Computed values

| formula | space group | case | method | remark | result |
|---|---|---|---|---|---|
| bond-switching model of amorphous SiO2 at normal density | - | reaction Si-O + H2O → Si-OH + H-O of one molecule with one Si-O bond, at the bond with the lowest transition state found | r²SCAN+rVV10 | barely checked against measurements; the glass is a bond-switching model; probably about 0.2 eV too low, to judge by coupled cluster on molecules; the attacked bond doesn't fully break | activation barrier (from the molecule's lowest state beside the bond) 0.89 eV |
| non-crystalline InGaZnO4 | - | O atom (bonded to 2 In, 1 Ga and 1 Zn; 3.17 Å from the defect) at an O vacancy holding one H (charge -1; as H on metal; the missing O was bonded to 1 In, 1 Ga and 1 Zn; nearest metals In at 1.9 Å, Ga at 2.1 Å, Zn at 2.1 Å, Ga at 2.8 Å and Ga at 3.2 Å) | r2SCAN meta-GGA | such values missed their lab check; a learned potential made the glass; it may ionize in a larger cell; metals trap two of the electrons, and in HSE06 such forms are almost never as stable as charge +1 | quadrupole coupling C_Q of ¹⁷O -2.02 MHz; field-gradient asymmetry η 0.85 |
| vacuum-separated HfO2 (001) slab containing 6 cation planes and constructed from the antipolar orthorhombic structure (space group Pbca) | - | indexed on a 10.0 × 5.2 × 5.0 Å cell, with 5 H2O taken up on each face per 52 Å² cell | r²SCAN+rVV10 | not checked against measurements | change from the bulk in the spacing between cation layers 1 and 2 (counted from the surface, mean of both faces) -7.5 %; change from the bulk in the spacing between cation layers 2 and 3 (counted from the surface, mean of both faces) 1.4 %; change from the bulk in the spacing between cation layers 3 and 4 (counted from the surface, mean of both faces) 0.4 % |
| chlorine-terminated Si(110) surface | - | reaction SiH3(g) + Cl* → SiH3Cl(g) (abstraction by a radical) at a surface Si atom, 1.25 nm² cell | transition-state theory on r²SCAN+rVV10 | this method missed its lab check on barriers; a barrierless path may exist; includes the strain of a crowded layer | log10 of the rate of crossing the barrier in s⁻¹ (from the gas at 1 Torr, per free site, 400 °C) 4.2; log10 of the rate of crossing the barrier in s⁻¹ (from the gas at 1 Torr, per free site, 600 °C) 4.2; log10 of the rate of crossing the barrier in s⁻¹ (from the gas at 1 Torr, per free site, 800 °C) 4.3; log10 of the rate of crossing the barrier in s⁻¹ (from the gas at 1 Torr, per free site, 1000 °C) 4.4 |
| cubic platinum | Fm-3m, cubic | freestanding NW (wire axis ∥ [111], D = 0.93 nm), 31 atoms per repeat | GGA-PBEsol | - | share of the bulk's bonds lost in the ideal cut (bonds of up to 3.32 Å) 29 %; share of undercoordinated atoms in the ideal cut 77 % |
| hexagonal ruthenium | P6_3/mmc, hexagonal | freestanding 0.7-nm-thick (10-10)-oriented thin film, 6 atomic layers, both faces Ru-terminated and cut 0.78 Å above the next layer, with 8.7 N atoms/nm² adsorbed in an ordered layer on the top face | RPBE on rescaled r²SCAN geometries | functionals differ widely on its moments | largest atomic magnetic moment 0.32 μB; lowest atomic magnetic moment (negative if opposed to the largest) -0.01 μB; net sum of the atomic magnetic moments (per 7-atom cell) 0.43 μB |
| bcc Mo Σ13 (431)[-111] symmetric tilt grain boundary containing Nb | - | substituting on the most open Mo site, one solute atom per 1.01 nm² | r2SCAN meta-GGA | this method missed its lab check | segregation energy from a substitutional site in bulk Mo (negative if bound) -0.30 eV |
| reaction Al(CH3)(Cp)* → Al(CH3)* + (Cp)* on Al/Ni-terminated NiAl(110) | - | - | rev-vdW-DF2 | the saddle is mainly another motion than the bond's breaking | Al-C distance in the transition state (breaking bond) 3.07 Å; magnitude of the transition state's imaginary frequency (rigid slab) 40 cm-1; net Bader charge on the adsorbate in the transition state 0.19 e; zero-point correction to the forward barrier -0.02 eV |